crystal & space group & functional & result \\
\hline
Sc$_5$Ga$_2$O$_2$ & Imma, #74 & phonons alone in r2SCAN, at 300 K & electron MFP at room temperature (r²SCAN, incl. SOC correction if any) 2.8 nm; resistivity due to phonon scattering at room temperature, calculated with the r2SCAN functional and any correction for spin-orbit interaction 125.65 micro-ohm cm \\
V$_2$RuN & P6$_3$/mmc, #194 & phonons alone in r2SCAN, at 300 K & electron MFP at room temperature (r²SCAN, incl. SOC correction if any) 3.7 nm; resistivity due to electron-phonon scattering at room temperature 27.99 micro-ohm cm \\
LaZr4N5 & I4/m & phonons alone in r2SCAN, at 300 K & electron MFP at room temperature (r²SCAN, incl. SOC correction if any) 3.9 nm; resistivity due to phonon scattering at room temperature, calculated with the r2SCAN functional and any correction for spin-orbit interaction 25.60 micro-ohm cm \\
Co2Al5 & P63/mmc & phonons alone in r2SCAN, at 300 K & electron MFP at room temperature (r²SCAN, incl. SOC correction if any) 24.3 nm; resistivity due to electron-phonon scattering at room temperature 20.03 micro-ohm cm \\